Calculated properties

* HfO2/SiO2 on Si(110), Si dangling bond (backed by three Si, a centre of the Pb family) near the interface, 0.8 Å into the Si from interface 4, the lower (110) face of Si against SiO2, total charge 0, reaction: Si• + H2 → Si-H + H: r2SCAN+rVV10 (remark: one path at one site in one model; the released atom ends up bonded, not free; the same calculation in HSE06 missed its lab check) forward barrier 0.55 eV, reverse barrier 0.56 eV, reaction energy (final less initial state) -0.02 eV
* a Si dangling bond (backed by three O) near the interface of SiO2 on Si0.75Ge0.25(110) strained to Si, 4.3 Å into the amorphous SiO2 from interface 2, total charge 0, reaction: Si-H + H2O → Si-OH + H2: HISS (remark: one path at one site in one model; may include a change elsewhere in the stack; not checked against measurements) forward barrier 1.02 eV, reverse barrier 2.29 eV, reaction energy (final less initial state) -1.27 eV
* missing O atom near the interface of an Al$_{2}$O$_{3}$ film on Si(001), 2.8 Å into the amorphous Al2O3 from interface 1, the upper (001) face of Si against Al2O3, total charge 0, reaction: the O vacancy + H2 → 2 H on its cations: HSE06 hybrid DFT (remark: one path at one site in one model; not checked against measurements) forward barrier 0.78 eV, reverse barrier 1.87 eV, reaction energy (final less initial state) -1.10 eV
* Ge DB backed by three Ge atoms near the Ge(001)/HfO$_{2}$ interface, 0.7 Å into the Ge from interface 2, the lower (001) face of Ge against HfO2, total charge 0, reaction: Ge-H + H′2 → Ge-H′ + HH′: RPBE (remark: one path at one site in one model; an end point may not be fully relaxed; more than one step, with one saddle converged; the path dips below its start; not checked against measurements) forward barrier 1.10 eV
* non-defective Al-O bond near the Al$_{2}$O$_{3}$-on-Ge(001) interface, 0.9 Å into the amorphous Al2O3 from interface 1, the upper (001) face of Ge against Al2O3, total charge 0, reaction: Al-O + HF → Al-F + H-O: HSE06 hybrid DFT (remark: one path at one site in one model; a route with other bond changes is lower; not checked against measurements) forward barrier 1.04 eV
* near-interfacial V_O in Si$_{0.5}$Ge$_{0.5}$(001)/SiO$_{2}$/HfO$_{2}$ (Si$_{0.5}$Ge$_{0.5}$ pseudomorphic to Si), 0.3 Å into the Si0.5Ge0.5 from interface 1, the upper (001) face of Si0.5Ge0.5 against SiO2, total charge 0, reaction: Si-Si + HF → Si-F + H-Si: HISS (remark: one path at one site in one model; an end point may not be fully relaxed; more than one step, with one saddle converged; not checked against measurements) forward barrier 1.22 eV, reverse barrier 1.95 eV
* interface between Si$_{4}$O$_{5}$N$_{2}$ and Si(001), Si dangling bond (backed by three Si, a model of the Pb1 centre) near the interface, 1.0 Å into the Si from interface 2, total charge 0, reaction: Si-F → bare Si + F in a nearby bond: r2SCAN meta-GGA (remark: one path at one site in one model; the bonds that change differ from those named; may include a change elsewhere in the stack; not checked against measurements) forward barrier 2.41 eV
* a Ga dangling bond (backed by three N) near the interface of SiO2 on the polar faces of Al0.25Ga0.75N, 0.6 Å into the Al0.25Ga0.75N from interface 1, the metal face, (0001), of Al0.25Ga0.75N against SiO2, total charge 0, reaction: among the atoms of Ga• + H2O, a step that breaks Ga-O and O-H and forms Al-O, Ga-H, Ga-O and Ga-O: HSE06 hybrid DFT (remark: one path at one site in one model; a more direct path may be much lower; an end point may not be fully relaxed; may include a change elsewhere in the stack; more than one step, with one saddle converged; the reactants have a lower arrangement; not checked against measurements) forward barrier 1.83 eV
* pristine Si-N bond near the interface of nitrided SiO$_{2}$ on the Si(001) substrate, 1.5 Å into the amorphous SiO2 from interface 1, total charge 0, reaction: Si-N + HCl → Si-Cl + H-N: HSE06 hybrid DFT (remark: one path at one site in one model; may include a change elsewhere in the stack; not checked against measurements) forward barrier 2.82 eV, reverse barrier 2.36 eV, reaction energy (final less initial state) 0.47 eV
* a Ga dangling bond (backed by two Sb and one O) near the interface of Al2O3 on Ga-terminated GaSb(001), 0.2 Å into the GaSb from interface 1, the upper cation-terminated (001) face of GaSb against Al2O3, total charge 0, reaction: Ga• + H2O → Ga-OH + H: HSE06 hybrid DFT (remark: one path at one site in one model; the released atom ends up bonded, not free; more than one step, with one saddle converged; the reactants have a lower arrangement; not checked against measurements) forward barrier 0.49 eV
* near-interfacial V_O in Si$_{0.75}$Ge$_{0.25}$(001)/SiO$_{2}$/HfO$_{2}$ (Si$_{0.75}$Ge$_{0.25}$ pseudomorphic to Si), 2.6 Å into the amorphous SiO2 from interface 1, the upper (001) face of Si0.75Ge0.25 against SiO2, total charge 0, reaction: among the atoms of Si-Si + H2O, a step that breaks Si-H and O-H and forms Si-H and O-H: RPBE (remark: one path at one site in one model; a more direct path may be much lower; not checked against measurements) forward barrier 2.91 eV, reverse barrier 2.93 eV
* near-interface Ga dangling bond backed by three N, Al$_{2}$SiO$_{5}$ on GaN(0001), 0.9 Å into the GaN from interface 1, the Ga face, (0001), of GaN against Al2SiO5, total charge 0, reaction: among the atoms of Ga• + H2, a step that breaks H-H and forms Ga-H: LC-ωPBE (remark: one path at one site in one model; a more direct path may be much lower; not checked against measurements) forward barrier 0.51 eV
* near-interface Si dangling bond with three O back-bonds at SiO$_{2}$/Si-strained Si$_{0.5}$Ge$_{0.5}$(001), 3.6 Å into the amorphous SiO2 from interface 2, total charge 0, reaction: Si-H + H′2 → Si-H′ + HH′: HSE06 hybrid DFT (remark: one path at one site in one model; an end point may not be fully relaxed; this method missed its lab check) forward barrier 2.34 eV, reverse barrier 2.60 eV, reaction energy (final less initial state) -0.27 eV
* ordinary Si-O bond near the interface of HfO$_{2}$ with Si(001), 0.1 Å into the Si from interface 2, the lower (001) face of Si against HfO2, total charge 0, reaction: Si-O + H2 → Si-H + H-O: r2SCAN+rVV10 (remark: one path at one site in one model; not checked against measurements) forward barrier 2.28 eV
* an As dangling bond (backed by two Ga) near the interface of Al2O3 on As-terminated GaAs(001), 0.7 Å into the GaAs from interface 1, the upper As-terminated (001) face of GaAs against Al2O3, total charge 0, reaction: As-H + H′2 → As-H′ + HH′: HSE06 hybrid DFT (remark: one path at one site in one model; an end point may not be fully relaxed; more than one step, with one saddle converged; the path dips below its start; not checked against measurements) forward barrier 1.12 eV
* Ge-centred dangling bond with O₂Ge back-bonds near the interface of GeO$_{2}$ on Ge(001), model #2, 1.1 Å into the amorphous GeO2 from interface 1, total charge 0, reaction: Ge-H → bare Ge + H on a nearby anion: HSE06 hybrid DFT (remark: one path at one site in one model; an end point may not be fully relaxed; not checked against measurements) forward barrier 1.12 eV
* oxygen vacancy close to the interface between SiO$_{2}$ and the polar faces of 4H-SiC (model 3), 0.6 Å into the amorphous SiO2 from interface 1, the Si face, (0001), of 4H-SiC against SiO2, total charge 0, reaction: Si-Si + H2 → Si-H + H-Si: r2SCAN meta-GGA (remark: one path at one site in one model; not checked against measurements) forward barrier 2.63 eV, reverse barrier 1.29 eV, reaction energy (final less initial state) 1.34 eV
* V_O near the orthorhombic Hf$_{0.5}$Zr$_{0.5}$O$_{2}$(100)/amorphous Al$_{2}$O$_{3}$ interface, 5.9 Å into the orthorhombic Hf0.5Zr0.5O2 from interface 1, total charge 0, reaction: among the atoms of the O vacancy + H2, a step that breaks Zr-H and Hf-H and forms Hf-H: HISS (remark: one path at one site in one model; a more direct path may be much lower; the start was held apart, and is no minimum; a doubtful saddle; no saddle lies above both ends; not checked against measurements) forward barrier 0.00 eV
* V_N near the interface of coherently strained Al$_{0.25}$Ga$_{0.75}$N on GaN(0001), 6.2 Å into the GaN from interface 2, the N face, (000-1), of GaN against Al0.25Ga0.75N, total charge +2, reaction: H in the N vacancy → the vacancy + H on a nearby anion: HISS (remark: one path at one site in one model; not checked against measurements) forward barrier 2.67 eV